crystal, system, functional, remark, ground-state Bader charge of Ru [e], "QTAIM charge of Ru in the presence of the core hole, including the hole's charge [e]"
bare Ru(0001) slab, "surface Ru atom (bonded to 9 Ru, and to S of the adsorbate; level with the adsorbate-free surface's top heavy atom; one of 3 alike) beside reacted COS (split into CO (on Ru) and S (on Ru)), adsorbed at an areal density of 0.99/nm²", r2SCAN on r2SCAN+rVV10 geometries, other products may be lower, 0.07, -0.23